Computed values

Within r2SCAN+rVV10, the reaction Ge-S + NH3 → Ge-NH2 + H-S of one molecule with one Ge-S bond in GeS2 (amorphous) (molecular precursor state at one 105° Ge–S–Ge bridge selected for a low transition state, bond to be broken 2.15 Å, 3 S on the attacked Ge, 2 Ge on the leaving S) (remark: a learned potential made the glass) is found to have a Ge(attacked)–S(leaving) distance of 2.20 Å, a Ge–N distance (attacked atom to the molecule's N) of 1.99 Å, a distance between the N of the molecule and the transferred H of 1.03 Å and an interatomic distance between the departing S and the migrating H of 3.03 Å.